DFT results

## ordered Ge$_{0.625}$Si$_{0.375}$ (space group R3m), under uniaxial strain of +2.4% in the [11$\bar{2}$0] direction
GFN1-xTB (tight binding) results
lowest zone-center optical phonon frequency (negative if imaginary): 48.35 cm^-1